Computed values

1. Al replacing Ru at the coincidence interface between RuAl(110) and Ti(0001), 1.26 nm² per antisite atom, 10:18 coincidence of surface unit cells, 5.3° in-plane rotation, strain in Ti of -2.2% and -4.2%: PBEsol (remark: the same calculation in r2SCAN missed its lab check; an idealized interface, with no sites tried inside the Ti; a lower structure may exist; a lower, rearranged form isn't counted; the conductor would break within itself first) per-antisite change in the ideal work of separation (Rice–Wang), RuAl fracture surface, negative if embrittling -1.33 eV
2. C-type yttrium(III) oxide, N_O, charge -1, C1 symmetry, local vibrational mode: the only one: r2SCAN fractional contribution of the defect's nitrogen atom to the kinetic energy of the mode 0.69, angle between ⟨111⟩ and the displacement of the defect N atom 22 degrees
3. Si₀.₅Ge₀.₅(100)-2×1 capped with one H per dimer atom, etch step (*Ge)(*GeH)(*Si)SiH + H2O(g) + H2O(g) → (*Ge)(*GeH)(*Si)Si(OH) + H2(g) + H2O(g) (H2O replacing H, with a second H2O as the proton's relay), initial first coordination shell of one Si: H, Si, Ge and Ge at 1.49, 2.36, 2.40 and 2.45 Å respectively, in-plane cell area 1.22 nm²: ωB97M-V//r2SCAN+rVV10 with a CCSD(T) cluster correction (remark: r2SCAN+rVV10 missed its lab check on barriers; one random arrangement of the alloy) intrinsic activation energy (relative to the adsorbed reactant) 1.53 eV, transition-state energy relative to the separated reactants 0.89 eV, reverse barrier height referenced to the adsorbed products 1.95 eV, overall barrier height with desorption, max(E_j − E_i) for state j after state i 1.53 eV
4. amorphous Ga-Zn-O with Ga:Zn = 5:1, O atom (neighbours Ga at 1.81 Å (which has 4 O), Ga at 1.84 Å (4 O), Zn at 2.12 Å (5 O); 2.68 Å from the defect) at an O vacancy holding one H (charge +1; as H on metal; the missing O was bonded to 3 Ga; nearest metals Ga at 2.0 Å, Ga at 2.4 Å, Ga at 2.5 Å, Ga at 3.1 Å and Zn at 3.5 Å): LAK on r2SCAN geometries (remark: such values missed their lab check; a learned potential made the glass) ¹⁷O QCC (C_Q) 4.87 MHz, asymmetry η_Q of the quadrupole coupling tensor 0.68
5. β-ZrF₄ (-111) surface, reaction Zr(hfac)2* + 2 F* → Zr vacancy + ZrF2(hfac)2(g) at a top Zr atom (originally bonded to 6 F), lateral cell area of 1.80 nm²: RPBE//r2SCAN+rVV10 (remark: not checked against measurements) etch product desorption energy -0.73 eV
6. sapphire (aluminium oxide), Hᵢ, total magnetic moment 1 μB for q = 0 and 0 μB for q = -1: HISS (remark: one charge is never the lowest (negative U); this method missed its lab check) (-1/0) level relative to the valence band maximum 5.57 eV, (-1/0) level's depth below the conduction band minimum 3.88 eV
7. amorphous Ga-Zn oxide (Ga:Zn = 1:1), O atom (neighbours Ga at 1.93 Å (which has 3 O), Zn at 1.96 Å (3 O), Zn at 2.01 Å (4 O), Zn at 2.18 Å (6 O); 2.59 Å from the defect) at an O vacancy holding one H (charge 0; as H on metal; the missing O was bonded to 2 Ga and 2 Zn; nearest metals Ga at 1.8 Å, Ga at 1.8 Å, Zn at 2.3 Å, Zn at 2.3 Å and Zn at 3.5 Å): LAK on r2SCAN geometries (remark: not checked against measurements; a learned potential made the glass; this form is never the stable one in HSE06) isotropic ¹⁷O hyperfine constant a_iso -73.3 MHz, ¹⁷O hyperfine principal value (smallest in magnitude) -61.5 MHz, ¹⁷O hyperfine tensor eigenvalue of second-largest magnitude -62.0 MHz, largest-magnitude principal value of the ¹⁷O hyperfine tensor -96.5 MHz
8. reaction Mo(CO)* → Mo* + CO* on Si-terminated hexagonal MoSi2(10-11): rev-vdW-DF2 (remark: an earlier saddle may be higher) Mo-O bond length in the transition state (breaking bond) 4.15 Å, transition-state imaginary-mode wavenumber with immobile slab atoms, sign dropped 62 cm^-1, net Bader charge on the adsorbate in the activated complex -0.54 e, ZPE difference between transition state and initial state -0.02 eV
9. Pd at the coincidence interface of Cu(111) with Ta-terminated WC-type TaN(0001), one solute atom per 0.66 nm², matched at 4:3 surface cells, rotated by 30°, TaN strained by -0.6% and -0.6%: RPBE (remark: not checked against measurements; an idealized interface, with no sites tried inside the TaN) energy change on moving the solute from a substitutional site in bulk Cu to the most stable segregation site -0.22 eV
10. α-quartz SiO₂(0001) with an initial geminal silanol density of 9.7 OH nm⁻², following HF adsorption at 2.8 nm⁻², removal of one surface atom as H2O(g), lateral cell area of 1.44 nm²: rev-vdW-DF2//r2SCAN+rVV10 (remark: not checked against measurements; an upper bound) energy of removal at the most favourable site found, using surface ligands where any are needed 0.59 eV
11. one adsorbed F atom on the bare (10-10) surface of GaN: HSE06+D3(BJ)//r2SCAN+rVV10 (remark: not checked against measurements) adsorption energy relative to the free atom (negative = bound) -3.735 eV
12. a-Si₃N₄ surface bearing 4.3 NH₂ groups and 4.3 NH groups per nm², reaction N-H* + MoO2Cl2 → N-MoO2Cl* + HCl at a full inhibitor layer of hexafluoroacetylacetone (enol) (bound by Hhfac + NH2* → C5HO2F6* + NH3; 1.7 per nm²), less one molecule per cell,, 10 Pa gas pressure, 1.16 nm² cell: transition-state theory on HSE06-D3(BJ)//r2SCAN+rVV10 (remark: not checked against measurements; from a constrained structure, not a true saddle; its edge-sharing tetrahedra may be unusually reactive; one patch of a glass that a learned potential made; the slab has a lower form; with estimated vibrations) log₁₀ of the net reaction rate per surface site (s⁻¹) at 250 °C, side reactions ignored 2.1, log₁₀ of the net reaction rate per surface site (s⁻¹) at 400 °C, side reactions ignored 1.6, log₁₀ of the net reaction rate per surface site (s⁻¹) at 550 °C, side reactions ignored 1.3
13. a-InGaZnO (In:Ga:Zn = 1:1:4), Zn atom (bonded to 4 O; to 5 O without the defect; 1.99 Å from the defect) at an O vacancy (charge +2; the missing O was bonded to 1 In and 3 Zn; nearest metals Zn at 2.0 Å, Zn at 2.3 Å, In at 2.4 Å, Zn at 2.6 Å and Zn at 3.3 Å): r2SCAN (remark: not checked against measurements; a learned potential made the glass; without the cell's charged background, about 0.2 eV higher per unit of positive charge; with the core hole its sign may differ) initial-state Zn 1s core-level shift (CLS) from the mean Zn binding energy in the defect-free film 0.79 eV, initial-state contribution to the Zn 1s binding energy shift, referenced to the same atom with no defect present 0.79 eV
14. a-InGaZnO₄, O atom (bonded to 1 Ga and 2 Zn at 1.82 to 1.98 Å), defect-free, melt-quenched sample 1: HSE06 on r2SCAN geometries (remark: such values missed their lab check; a learned potential made the glass) ¹⁷O QCC (C_Q) 4.94 MHz
15. the gas-phase abstraction SiBr4 + SiH3 → SiBr3 + SiH3Br: PBE0-D3(BJ)//ωB97X-D3(BJ) heat of reaction ΔH at 298 K -19.9 kJ/mol
16. polar Pca2₁ phase of ZrO₂ with 6.25 cat.% Te, zero stress, single Zr₃₀Te₂O₆₄ SQS cell, homogeneous polarization switching with polar and spacer layers interchanged: HSE06 on r2SCAN+rVV10 geometries (remark: not checked against measurements; the saddle didn't fully converge; the band's highest image may be no saddle; may be too low, as this method's own top may lie elsewhere; another path to the same state is lower) switching barrier E_b 58.1 meV per formula unit